Relaxed structures from a DFT study of the gas-phase protolysis MoO2(acac)2 + CH3CH(CH3)OH → MoO2(CH3CH(CH3)O)(acac) + Hacac; Hacac: acetylacetone (enol), acac: acetylacetonate

They can include metastable forms and fragments. Learned potentials proposed many of the starting structures.

A free molecule (8 C, 14 H, 1 Mo and 5 O atoms, singlet), relaxed in ωB97X-D3(BJ):
28
pbc="F F F"
Mo -1.305 0.938 -0.271
C -2.31 -0.516 3.013
H -3.054 -0.68 2.219
H -2.243 -1.431 3.623
H -2.655 0.311 3.653
C -0.955 -0.178 2.407
H -0.62 -1.023 1.777
C 0.122 0.111 3.442
H -0.174 0.967 4.068
H 1.072 0.355 2.944
H 0.279 -0.764 4.094
O -1.105 0.983 1.583
C 2.759 -0.807 -0.344
H 3.216 -0.028 0.285
H 3.488 -1.159 -1.085
H 2.474 -1.638 0.32
C 1.519 -0.248 -0.984
O 0.626 0.164 -0.154
C 1.381 -0.189 -2.367
H 2.184 -0.561 -3.001
C 0.23 0.364 -2.962
C 0.096 0.444 -4.457
H -0.808 -0.105 -4.761
H 0.972 0.034 -4.978
H -0.05 1.496 -4.745
O -0.744 0.829 -2.298
O -2.549 -0.165 -0.479
O -1.847 2.496 -0.542

The reactants' complex (13 C, 22 H, 1 Mo and 7 O atoms, singlet), relaxed in ωB97X-D3(BJ):
43
pbc="F F F"
Mo -1.715 1.135 -0.504
C 0.119 -1.081 -3.985
H -0.57 -0.764 -4.783
H 0.424 -2.122 -4.157
H 0.999 -0.422 -4.032
C -0.562 -0.887 -2.654
O -0.885 0.295 -2.362
C -0.815 -2.004 -1.82
H -0.502 -2.99 -2.159
C -1.498 -1.914 -0.616
C -1.788 -3.131 0.211
H -1.132 -3.085 1.095
H -2.833 -3.101 0.554
H -1.597 -4.06 -0.341
O -1.922 -0.809 -0.092
C 0.58 4.364 -2.249
H 0.031 4.29 -3.2
H 0.106 5.163 -1.658
H 1.629 4.621 -2.444
C 0.441 3.062 -1.509
O -0.781 2.744 -1.246
C 1.559 2.319 -1.155
H 2.539 2.705 -1.432
C 1.497 1.124 -0.397
C 2.764 0.425 0.022
H 2.769 0.322 1.118
H 3.667 0.954 -0.309
H 2.758 -0.595 -0.393
O 0.414 0.591 -0.03
O -3.191 1.425 -1.224
O -1.893 1.652 1.077
C -0.371 -1.996 4.113
H 0.637 -2.21 4.504
H -1.006 -1.657 4.946
H -0.789 -2.933 3.715
C -0.297 -0.935 3.025
H -1.315 -0.747 2.633
C 0.274 0.385 3.534
H 0.306 1.13 2.724
H 1.294 0.233 3.925
H -0.353 0.799 4.339
O 0.514 -1.47 1.973
H 0.493 -0.826 1.247
